Formula	System	Method	Restoring force on W at 14.88 fs [eV/Å]	Restoring force on W at 28.01 fs [eV/Å]	Restoring force on W at 45.08 fs [eV/Å]	Restoring force on W at 63.06 fs [eV/Å]	Restoring force on W at 81.06 fs [eV/Å]	Restoring force on W at 105.05 fs [eV/Å]
initially clean W(110) with 7.1 O atoms added per nm²	recoil ejection of W from the surface, W launched straight out along the surface normal, E_recoil = 14.09 eV, 10×W-W + 2×W-O bonds, 1.15 Å under the highest atom, A = 0.85 nm², T = 0 K, one run	r²SCAN molecular dynamics	5.34	3.09	2.85	3.64	4.00	4.03